Computed values

When Rb2Sc2F4Br3Cl (I4mm) is calculated with PBEsol, the lowest optical phonon at the zone centre (negative if imaginary) is 51.26 cm⁻¹, the mean electronic relative permittivity is 2.986, the long-wavelength refractive index (mean over directions) is 1.728 and the birefringence (extraordinary less ordinary index) is 0.194.

We ran PET-OMat-S (machine-learned potential) on CaIrAl3 (I4mm, #107) and found that its lowest optical phonon at the zone centre (negative if imaginary) is 103.5 cm⁻¹.

We ran rVV10 on ZrTe2S (P21/m, #11) and found that its lowest optical phonon at the zone centre (negative if imaginary) is 48.02 cm⁻¹.

When Ag2HgSiSSe3 (Cm, #8) is calculated with PET-MAD-S 1.6 (machine-learned potential), the lowest optical phonon at the zone centre (negative if imaginary) is 22.02 cm⁻¹.

We ran PBEsol on Ta4WNb (P4/mmm) and found that its lowest optical phonon at the zone centre (negative if imaginary) is 49.18 cm⁻¹, its resistivity from phonons at 300 K (in the basal plane) is 11.60 μΩ cm, its resistivity from phonons at 300 K (along c) is 20.72 μΩ cm, its electron-phonon coupling constant λ is 0.710 and its electrons' mean free path at 300 K is 4.645 nm.

When YCoGa2 (Cmcm, #63) is calculated with MACE-MPA-0 (machine-learned potential), the lowest optical phonon at the zone centre (negative if imaginary) is 91.04 cm⁻¹.

We ran PBEsol on CdCo2P2 (I4/mmm, #139) (+1.5% (100) biaxial strain, out-of-plane dimension fixed) and found that its lowest optical phonon at the zone centre (negative if imaginary) is 106.4 cm⁻¹.

When Ta2VMo (Fm-3m, #225) is calculated with BEEF-vdW, the lowest optical phonon at the zone centre (negative if imaginary) is 146.7 cm⁻¹.

When Ba2AsCl (P4/mmm, #123) is calculated with PET-MAD-S 1.6 (machine-learned potential), the lowest optical phonon at the zone centre (negative if imaginary) is 50.44 cm⁻¹.

When Mg4TeSe3 (Pm-3m) (+2% biaxial strain in the (111) plane) is calculated with PBEsol+D3(BJ)-ATM, the lowest optical phonon at the zone centre (negative if imaginary) is 49.20 cm⁻¹.

We ran PBEsol on Na2InBiI6 (R3, #146) and found that its lowest optical phonon at the zone centre (negative if imaginary) is 26.54 cm⁻¹, its mean electronic relative permittivity is 6.046 and its long-wavelength refractive index (mean over directions) is 2.459.

We ran optPBE-vdW on gallium(I) chloride (C2/m, #12) (shear strain of +1.2% between the [100] and [010] directions) and found that its lowest optical phonon at the zone centre (negative if imaginary) is 50.74 cm⁻¹.

We ran PET-MAD-S 1.6+D3(BJ) (machine-learned potential) on SnGe3S8 (C2/m, #12) and found that its lowest optical phonon at the zone centre (negative if imaginary) is 30.39 cm⁻¹.

When TiAuIn2 (P4/mmm, #123) (uniaxial [001] strain of -2.4%) is calculated with HSE06, the lowest optical phonon at the zone centre (negative if imaginary) is 54.33 cm⁻¹.

When ZrNbWPd (Immm) (+2% uniaxial strain along [010], other dimensions held) is calculated with PBEsol, the lowest optical phonon at the zone centre (negative if imaginary) is 48.81 cm⁻¹.

When Sc2S2Te (Immm, #71) (+3% biaxial strain parallel to (100)) is calculated with PBEsol, the lowest optical phonon at the zone centre (negative if imaginary) is 49.11 cm⁻¹.

We ran PET-OMAD-S (machine-learned potential) on HfZrW2Ge2 (I4mm, #107) and found that its lowest optical phonon at the zone centre (negative if imaginary) is 87.14 cm⁻¹.

We ran r2SCAN on zinc(II) oxide (P3m1, #156) and found that its lowest optical phonon at the zone centre (negative if imaginary) is 49.46 cm⁻¹.

We ran SevenNet-l3i5 (machine-learned potential) on ZrPtZnIn (F-43m) and found that its lowest optical phonon at the zone centre (negative if imaginary) is 66.71 cm⁻¹.

We ran PBEsol on MgZn4Se4Te (Imm2) and found that its lowest optical phonon at the zone centre (negative if imaginary) is 38.27 cm⁻¹.

When ZrTi2O (Cmmm) is calculated with LDA, the lowest optical phonon at the zone centre (negative if imaginary) is 192.5 cm⁻¹.

We ran PET-OMat-S (machine-learned potential) on In7P2As3Sb2 (R3m) (-2.25% uniaxial strain along [1-100]) and found that its lowest optical phonon at the zone centre (negative if imaginary) is 21.76 cm⁻¹.

When NaGeO6I (P312, #149) (-3% (0001) biaxial strain, out-of-plane dimension fixed) is calculated with r2SCAN, the lowest optical phonon at the zone centre (negative if imaginary) is 165.7 cm⁻¹.

When ZrSnS2Te2 (P3m1, #156) (uniaxial [11-20] strain of -0.75%) is calculated with rVV10, the lowest optical phonon at the zone centre (negative if imaginary) is 20.49 cm⁻¹.

When Ta2Mn2Ir3Rh (Fmmm) is calculated with MACE-MPA-0 (machine-learned potential), the lowest optical phonon at the zone centre (negative if imaginary) is 64.88 cm⁻¹.

When SrIrZn2 (R3m, #160) (-1.5% biaxial strain parallel to (0001)) is calculated with HSE12s, the lowest optical phonon at the zone centre (negative if imaginary) is 68.96 cm⁻¹.

When HgAl2Se2Te2 (C2, #5) is calculated with PBEsol, the lowest optical phonon at the zone centre (negative if imaginary) is 38.99 cm⁻¹.

We ran rVV10 on Ni2Te (Cmcm) and found that its lowest optical phonon at the zone centre (negative if imaginary) is 74.03 cm⁻¹.

We ran r2SCAN+D3(BJ) on GaAsO4 (F-43m) and found that its lowest optical phonon at the zone centre (negative if imaginary) is -149.6 cm⁻¹, its mean electronic relative permittivity is 2.213, its long-wavelength refractive index (mean over directions) is 1.488 and its birefringence (extraordinary less ordinary index) is 0.000.

We ran LDA on CsCaP (P4/nmm, #129) and found that its lowest optical phonon at the zone centre (negative if imaginary) is 50.38 cm⁻¹, its mean electronic relative permittivity is 6.278, its long-wavelength refractive index (mean over directions) is 2.506 and its birefringence (extraordinary less ordinary index) is 0.015.

When Be2C3 (Pnnm, #58) (uniaxial [010] strain of +2.4%) is calculated with PBEsol, the lowest optical phonon at the zone centre (negative if imaginary) is 249.9 cm⁻¹, the mean electronic relative permittivity is 7.577 and the long-wavelength refractive index (mean over directions) is 2.753.

We ran PET-MAD-S 1.6 (machine-learned potential) on BaCu2SiS3Se (P1, #1) (constrained to the BaCu2GeS3Se lattice) and found that its lowest optical phonon at the zone centre (negative if imaginary) is 25.93 cm⁻¹.